DFT results

Na₂ZnMnO₄ (space group P2/m, no. 10)
functional: r2SCAN+U
mean Na Bader volume: 7.6 Å³
mean Zn Bader volume: 8.8 Å³
mean Mn Bader volume: 7.0 Å³
mean O Bader volume: 12.8 Å³

Sr₂ScNpO₆ (space group P2₁/c, no. 14)
functional: r²SCAN
CBM effective mass: 15.00 m_e